Q: What does rSCAN give for an atomically thin sheet of MoSeTe (in-plane uniaxial ε = -0.75%, ⊥ shortest lattice translation)?
A: The hole conductivity effective mass (directional harmonic mean) is 0.767 m_e, the elastic strain energy is 0.674 meV per atom and the in-plane uniaxial stress (+ tensile, − compressive) is -0.733 N/m.

Q: What does GGA-PBE give for rhombohedral CaZnTe2 in #166?
A: The electron effective mass m* is 0.24 m_e.

Task: estimate the PBE+U result for monoclinic K2Mn2CoO4 in #15.
Answer: net magnetic moment μ 0.00 μB/atom

Task: estimate the GGA-PBEsol result for Ge2SiN4 in I-42d (-3.6% biaxial strain in the (001) plane).
Answer: elastic strain energy 23.42 meV per atom and mean in-plane stress σ∥ (positive = tensile) -8.867 GPa

Q: What does GGA-PBE give for hexagonal Co2IrNiAs2 in #189 (-1% isotropic strain within the (0001) plane)?
A: The lattice strain perpendicular to the (0001) planes is 1.996 %.

Q: What does r2SCAN+rVV10 give for monoclinic ordered SnSe0.5Te0.5 in #11?
A: The mass density is 6.178 g cm⁻³, the mean nearest-neighbour (NN) spacing is 2.835 Å, the lattice parameter a is 9.321 Å, the unit cell dimension b is 4.282 Å, the c-axis length is 12.83 Å and the interaxial angle β in the conventional cell is 111.3 °.

Q: What does HSE06@PBE give for monoclinic ordered Sn0.5Si0.5O2 in #5?
A: The calculated lowest direct bandgap is 5.068 eV.

Task: estimate the MACE-MPA-0 (machine-learned potential) result for rhombohedral Sc3InO6 in #146.
Answer: E_form -3.18 eV per atom